First-principles data

* PbTl<sub>2</sub>GeTe<sub>2</sub>, two-dimensional crystal: PBE (remark: doubtful) E<sub>vac</sub> − E<sub>F</sub> 5.18 eV
* NbMoS<sub>4</sub>, two-dimensional crystal: RPBE E<sub>vac</sub> − E<sub>F</sub> 5.99 eV
* TiSeTe, two-dimensional crystal: LDA (remark: doubtful) E<sub>vac</sub> − E<sub>F</sub> 5.21 eV
* tantalum diselenide, two-dimensional crystal, on the lattice of MoSe2: PBE+rVV10L E<sub>vac</sub> − E<sub>F</sub> 5.25 eV
* VNbO<sub>4</sub>, two-dimensional crystal: PBEsol E<sub>vac</sub> − E<sub>F</sub> 7.34 eV
* SnMoS<sub>4</sub>, two-dimensional crystal, -1% biaxial strain in its plane: PBEsol E<sub>vac</sub> − E<sub>F</sub> 5.91 eV
* As, sheet: LDA (remark: doubtful) E<sub>vac</sub> − E<sub>F</sub> 4.11 eV
* TaMoS<sub>4</sub>, two-dimensional crystal: PBE E<sub>vac</sub> − E<sub>F</sub> 5.94 eV
* WReS3Se, sheet: PBE (remark: doubtful) E<sub>vac</sub> − E<sub>F</sub> 4.43 eV
* WSnS3Se, sheet: PBEsol (remark: doubtful) E<sub>vac</sub> − E<sub>F</sub> 5.85 eV
* gallium(III) phosphide, two-dimensional crystal: PBEsol E<sub>vac</sub> − E<sub>F</sub> 5.61 eV
* carbon, two-dimensional crystal: HSEsol (remark: doubtful) E<sub>vac</sub> − E<sub>F</sub> 4.33 eV
* GeSb<sub>2</sub>S<sub>4</sub>, two-dimensional crystal, on the lattice of GeSb2Se4: revPBE (remark: doubtful) E<sub>vac</sub> − E<sub>F</sub> 6.35 eV
* Si, sheet: PBE+D3(BJ) E<sub>vac</sub> − E<sub>F</sub> 4.79 eV
* VZrSe4, sheet: HSE06 (remark: doubtful: this k-mesh is coarse for a metal) E<sub>vac</sub> − E<sub>F</sub> 6.16 eV
* GeGa<sub>2</sub>Te<sub>4</sub>, two-dimensional crystal: LDA (remark: doubtful) E<sub>vac</sub> − E<sub>F</sub> 4.98 eV
* Nb<sub>2</sub>CS<sub>2</sub>, two-dimensional crystal, +3% uniaxial strain along a shortest lattice vector, other dimensions held: LDA E<sub>vac</sub> − E<sub>F</sub> 5.80 eV
* diindium tritelluride, two-dimensional crystal, +2% biaxial strain in its plane: PBEsol+D3(BJ) E<sub>vac</sub> − E<sub>F</sub> 5.31 eV
* Nb2MoWS8, sheet: LDA E<sub>vac</sub> − E<sub>F</sub> 6.25 eV
* MgCuCl<sub>4</sub>, two-dimensional crystal: PBE E<sub>vac</sub> − E<sub>F</sub> 6.81 eV
* ZnSiTe<sub>3</sub>, two-dimensional crystal: PBEsol (remark: doubtful) E<sub>vac</sub> − E<sub>F</sub> 4.77 eV
* TiSnS<sub>4</sub>, two-dimensional crystal: PBE E<sub>vac</sub> − E<sub>F</sub> 6.42 eV
* ZrTaSe4, sheet: PBE E<sub>vac</sub> − E<sub>F</sub> 4.92 eV
* SrHfTe<sub>6</sub>, two-dimensional crystal: r2SCAN (remark: doubtful) E<sub>vac</sub> − E<sub>F</sub> 5.18 eV
* Ti<sub>3</sub>SnSe<sub>8</sub>, two-dimensional crystal: PBEsol E<sub>vac</sub> − E<sub>F</sub> 5.28 eV
* GeSb2Se4, sheet, +0.8% biaxial strain in its plane: rev-vdW-DF2 (remark: doubtful) E<sub>vac</sub> − E<sub>F</sub> 5.10 eV
* ReSSe, two-dimensional crystal: r2SCAN (remark: doubtful) E<sub>vac</sub> − E<sub>F</sub> 4.17 eV
* AlVS<sub>4</sub>, two-dimensional crystal: PBEsol (remark: doubtful) E<sub>vac</sub> − E<sub>F</sub> 5.98 eV
* PTeAsSe2, sheet, +6% uniaxial strain in its plane, at right angles to a shortest lattice vector, other dimensions held: revPBE+D3(BJ) (remark: doubtful) E<sub>vac</sub> − E<sub>F</sub> 4.57 eV
* Sn2S3Se, sheet, on the lattice of Mo2S3Se: AM05 (remark: doubtful) E<sub>vac</sub> − E<sub>F</sub> 5.27 eV
* CdWMoO<sub>6</sub>, two-dimensional crystal: LDA E<sub>vac</sub> − E<sub>F</sub> 4.87 eV
* IrRuCl6, sheet: PBEsol E<sub>vac</sub> − E<sub>F</sub> 5.82 eV